Computed values

crystal & method & remark & electron barrier [eV] & hole barrier [eV] \\
\hline
Pt₂Ge/ZnO(0001̄) interface & r2SCAN with HSE06 band edges & this method failed its lab check & 0.30 & 2.20 \\
tetragonal WSi₂(001)/orthorhombic P(010) interface & r2SCAN+rVV10 with HSE06 band edges & this method failed a lab check: a barrier's change between two metals on one substrate & 0.52 & -0.13 \\
Zr₂Si/Si(111) interface, with B segregation & r2SCAN with HSE06 band edges & this method failed its lab check & 0.39 & 0.73 \\
LaIr5 on GaAs(110) & r2SCAN with HSE06 band edges & this method failed its lab check & 0.56 & 0.67 \\